DFT results

| Compound | System | Theory | Remark | Energy of mixing from PtSe2 and PtS2 as such sheets [meV/atom] |
|---|---|---|---|---|
| Pt3Se2S4 | two-dimensional (2D) nanosheet | PET-MAD-S 1.6 (machine-learned potential) | doubtful: the cell and its end members may not have kept one structure | 6.263 |